Task: estimate the GGA-PBEsol result for a 5-atom Zn cluster on bare GaAs(110) (lowest form found, unreacted with the surface) (remark: the same calculation in r2SCAN+rVV10 missed its lab check; may include a change of the surface itself; the flat form isn't level).
Answer: reaction energy for cluster(N) → cluster(N−1) + isolated adatom, all adsorbed 0.12 eV

Task: estimate the GGA-PBEsol result for Cu ad-cluster of 5 atoms on Si(111) with full H termination, one H to each top Si atom (lowest form found, unreacted with the surface) (remark: the same calculation in r2SCAN+rVV10 missed its lab check; an atom lies within the surface; includes the cost of raising sunken adatoms to the surface; includes a change of depth between the clusters; a larger cell may hold a lower, longer shape; rests on an intact structure that is metastable against reacting with the surface).
Answer: reaction energy for cluster(N) → cluster(N−1) + isolated adatom, all adsorbed 0.24 eV

Task: estimate the GGA-PBEsol result for Sb_3 supported on the 0.25 ML (2×2) phase of hcp-bound O on Ru(0001) (lowest form found, unreacted with the surface) (remark: the same calculation in r2SCAN+rVV10 missed its lab check; rests on an intact structure that is metastable against reacting with the surface).
Answer: reaction energy for cluster(N) → cluster(N−1) + isolated adatom, all adsorbed 0.14 eV

Task: estimate the r²SCAN+rVV10 result for a 5-atom Nb cluster on TiN(111), with a full layer of O in the places of the next N (lowest form found, unreacted with the surface) (remark: this method missed its lab check; a larger cell may hold a lower, longer shape; rests on an intact structure that is metastable against reacting with the surface; an idealized termination).
Answer: reaction energy for cluster(N) → cluster(N−1) + isolated adatom, all adsorbed -0.11 eV

Task: estimate the rev-vdW-DF2 result for a 6-atom Ag cluster on bare Ge(100), with buckled dimers (p(2×2)) (lowest form found, unreacted with the surface) (remark: the same calculation in r2SCAN+rVV10 missed its lab check; may include a change of the surface itself; an atom lies within the surface).
Answer: reaction energy for cluster(N) → cluster(N−1) + isolated adatom, all adsorbed 0.29 eV